First-principles data

monoclinic Ti3IrSi4 (Pm), -0.8% isotropic strain within the (001) plane by r²SCAN → first-shell Ir bond distance (max.) 2.643 Å, out-of-plane strain normal to (001) 0.991 %
orthorhombic IrAgCuIn (Pmmm) by r²SCAN → first-shell Ir bond distance (max.) 2.864 Å
monoclinic Ti4Ir7Co (C2/m), P = 2.5 GPa by GGA-PBEsol → first-shell Ir bond distance (max.) 3.018 Å, change in cell volume -0.920 %
orthorhombic IrCuAl2 (Cmme), +1.2% isotropic strain within the (010) plane by GGA-PBEsol → first-shell Ir bond distance (max.) 3.198 Å, out-of-plane strain normal to (010) -0.732 %
orthorhombic PtIrGe2 (Pmc21) by GGA-PBEsol → first-shell Ir bond distance (max.) 3.055 Å
orthorhombic Ru3Ir (Pmm2), +1.5% isotropic strain within the (010) plane by r²SCAN → first-shell Ir bond distance (max.) 2.760 Å, out-of-plane strain normal to (010) -0.807 %
monoclinic IrPtNi2Si4 (Pm), -2% isotropic strain within the (100) plane by GGA-PBE → first-shell Ir bond distance (max.) 2.819 Å, out-of-plane strain normal to (100) 1.992 %
α-Na2IrO3, +1.5% uniaxial strain parallel to [100] by GGA-PBE → first-shell Ir bond distance (max.) 2.073 Å, strain averaged over the two transverse directions -0.445 %